DFT results

formula & symmetry & theory & result \\
\hline
LiYSc4S8 & No. 160 & r2SCAN & band gap Eg neglecting spin-orbit coupling (r2SCAN) 2.14 eV \\
Hf4CoNiAs2 & No. 6 & r2SCAN & density of states at the Fermi level 0.45 per eV per atom \\
La4FeRu3As4O4 & P-42m & r2SCAN & average QTAIM charge of La 2.00 e; average QTAIM charge of Fe 0.44 e; average QTAIM charge of Ru -0.20 e; average QTAIM charge of As -0.61 e; average QTAIM charge of O -1.35 e \\
V6CN2 & No. 136 & r2SCAN & per-atom electron population of the occupied V(3d) states 3.8; occupied V 3d band centre relative to EF -2.36 eV; per-atom electron population of the occupied C(2p) states 3.4; occupied C 2p band centre relative to EF -4.72 eV; per-atom electron population of the occupied N(2p) states 4.1; occupied N 2p band centre relative to EF -6.48 eV \\